DFT results

Task: estimate the DFT-PBEsol result for a (111)-cut slab of Pt3Ti (approx. thickness 9 Å, Pd instead of the outermost Pt).
Answer: mean distance to the nearest neighbour 2.604 Å, height between the outermost atoms 6.750 Å and distance from a replaced site to the nearest atom of the rest of the film 2.599 Å